{"compound": "an interstitial N2 molecule in amorphous InGaZnO4 of low density (4.75 g/cm³)", "system": "charge 0, as an N2 molecule, with N bonded to no metal, and N bonded to Zn at 2.39 Å", "method": "r²SCAN", "remark": "a learned potential made the glass", "N–N bond distance [Å]": 1.092, "wavenumber of the highest harmonic normal mode of the defect in a frozen host [cm^-1]": 2428, "average Bader charge of those N atoms [e]": 0.00}